First-principles data

a-SiO₂ (4.1 OH/nm²), etch step (*O)2SiF2 + HF(g) + MeOH(g) → (*O)SiF3 + *OH + CH3OH(g) (HF breaking the Si-O back bond, with MeOH as the proton's relay; once the site has reacted with 1 HF), at the Si that starts bonded to F at 1.57, F at 1.58, O at 1.60 and O at 1.61 Å, whose 1.61 Å bond breaks, 1.45 nm² cell by HSE06-D3(BJ)//r2SCAN+rVV10 (remark: one patch of a glass that a learned potential made; one site of one small amorphous model; the surface is metastable, as it has a lower form) => calculated electronic band gap of the thin slab prior to the step, with surface states included 7.42 eV, energy of the highest occupied state of the initial slab, referenced to vacuum -8.96 eV, vacuum-aligned LUMO level of the starting slab -1.54 eV, calculated HOMO–LUMO gap of the thin slab after the step (including surface states, any gaseous product removed) 7.51 eV, vacuum-aligned highest occupied level of the product slab, free of gaseous products -9.12 eV, E_LUMO − E_vac of the slab (after the step, any gaseous product desorbed) -1.62 eV
β-Si₃N₄(0001) surface with 6.0 NH₂ groups and 6.0 NH groups per nm², etch step (*N)2(*NH)Si(OCH3) + HF(g) → (*N)2SiF(OCH3)···*NH2 (HF adding across the Si-N back bond (to *NH)), 1.50 nm² cell by HSE06-D3(BJ)//r2SCAN+rVV10 => calculated electronic band gap of the thin slab prior to the step, with surface states included 4.23 eV, energy of the highest occupied state of the initial slab, referenced to vacuum -4.88 eV, vacuum-aligned LUMO level of the starting slab -0.65 eV, calculated thin-slab energy gap at the reaction saddle point, taking surface states into account 4.39 eV, calculated band gap of the thin slab with adsorbed products, including surface states 4.23 eV
Si(100)-(2×1), with one F on each dimer atom, etch step (*Si)CF3 + F2(g) → *SiF + CF4(g) (F2 breaking the last C-Si back bond; once the site has reacted with 2 F2; C in place of the reacting Si atom), 1.18 nm² cell by HSE06-D3(BJ)//r2SCAN+rVV10 (remark: its k-points omit Γ, so the gap may be too wide) => calculated electronic band gap of the thin slab prior to the step, with surface states included 2.06 eV, energy of the highest occupied state of the initial slab, referenced to vacuum -7.22 eV, vacuum-aligned LUMO level of the starting slab -5.16 eV